First-principles data

Task: estimate the DFT (r2SCAN) result for amorphous In-Ga-Zn oxide (In:Ga:Zn = 1:1:4) (remark: a learned potential made the glass).
Answer: share of O atoms with coordination number 3 29 % and share of O atoms with coordination number 4 71 %

Task: estimate the DFT (r2SCAN) result for amorphous In-Zn oxide (In:Zn = 1:1) (remark: a learned potential made the glass).
Answer: share of O atoms with coordination number 3 17 %, share of O atoms with coordination number 4 81 % and share of O atoms with coordination number 5 2 %